Simulation summary

With MS-PBEl, we obtain for FeZr2Ga2 (P4/mbm) a total magnetic moment per atom of 0.29 μB per atom.